With HSE06 with spin-orbit coupling where it matters, at 300 K, we obtain for Sr2CaTi3O9 in P4/mmm (carriers: electrons) a conduction-band DOS effective mass from HSE06 of 1.65 mₑ.
With HSE06 with spin-orbit coupling where it matters, at 300 K, we obtain for TaSbO4 in Pnna a conduction-band DOS effective mass from HSE06 of 3.14 mₑ.
With HSE06 with spin-orbit coupling where it matters, at 300 K, we obtain for LaCO in C2/m a conduction-band DOS effective mass from HSE06 of 3.50 mₑ.
With HSE06 with spin-orbit coupling where it matters, at 300 K, we obtain for GaAlSb2 in R3m (carriers: electrons) a conduction-band DOS effective mass from HSE06 of 0.08 mₑ.
With HSE06 with spin-orbit coupling where it matters, at 300 K, we obtain for Zn2Ga2O5 in R3m a conduction-band DOS effective mass from HSE06 of 0.26 mₑ.
Calculations on Cd2V2O7 in C2/m with HSE06 with spin-orbit coupling where it matters, at 300 K yield a conduction-band DOS effective mass from HSE06 of 2.59 mₑ.
Calculations on In2TeSe2 in I41md (carriers: electrons) with HSE06 with spin-orbit coupling where it matters, at 300 K yield a conduction-band DOS effective mass from HSE06 of 0.20 mₑ.
Calculations on CuNbO3 in Cmcm with HSE06 with spin-orbit coupling where it matters, at 300 K yield a conduction-band DOS effective mass from HSE06 of 0.98 mₑ.